{"compound": "scheelite-type neodymium arsenate (001) surface", "system": "8.6 Å film", "method": "GGA-PBEsol", "net magnetic moment μ [μ_B/atom]": 0.50}
{"compound": "Ca2Pt6Si3", "space_group": "P31m", "system": "indium-for-silicon substitution, 1 in 9", "method": "GGA-PBEsol", "ΔE_sub [eV]": 1.55}
{"compound": "Sc5PtIn4", "space_group": "P4/mmm", "method": "r²SCAN+SOC", "density of states within about 0.2 eV of the Fermi energy [states/eV per atom]": 0.755}
{"compound": "TaMoS2Se2", "space_group": "P2/m", "system": "isolated sheet, 1 layer", "method": "N12", "density of states within about 0.2 eV of the Fermi energy [states/eV per atom]": 0.536}
{"compound": "UPbO4", "space_group": "Pbcm", "system": "sulfur-for-oxygen substitution (2-fold site), 6.25% S", "method": "HSE", "a [Å]": 5.759, "unit-cell parameter b [Å]": 8.286, "lattice constant c [Å]": 8.228, "⟨d⟩ from the doped site to its 2 NNs [Å]": 2.682, "per-atom volume change ΔV/V_0 [%]": 6.685}
{"compound": "beta′-molybdenum trioxide", "system": "gold-for-molybdenum substitution (6-fold site), 1 in 8", "method": "GGA-PBEsol", "remark": "doubtful: the moment doesn't fit the electron count, so bands are partly filled on this k-mesh", "total magnetic moment per cell [Bohr magnetons]": 0.778, "largest local spin magnetic moment μ_spin [Bohr magnetons]": 0.205}
{"compound": "Zn2AlNO2 (100) surface", "space_group": "Cmc21", "system": "4.7 Å film", "method": "GGA-PBEsol", "E_vac − E_VBM [eV]": 5.56}
{"compound": "BaLaFeO4", "space_group": "I4mm", "system": "(100) surface, 7.5 Å film", "method": "HISS", "calculated bandgap energy [eV]": 3.22}
{"compound": "Sr2Ti2O5", "space_group": "P4/mmm", "method": "r²SCAN", "a [Å]": 3.919, "lattice constant c [Å]": 7.624}
{"compound": "Ca2BiTaO6", "space_group": "R-3", "method": "HSE", "a [Å]": 5.861, "lattice constant c [Å]": 14.19}
{"compound": "tungsten digermanide", "system": "(101) surface slab, about 12 Å thick, with As for the outermost Ge", "method": "GGA-PBEsol", "density of states within about 0.2 eV of the Fermi energy [states/eV per atom]": 0.321}
{"compound": "Ti10SiGe", "space_group": "C2/m", "method": "HSE", "density of states within about 0.4 eV of the Fermi energy [states/eV per atom]": 0.721}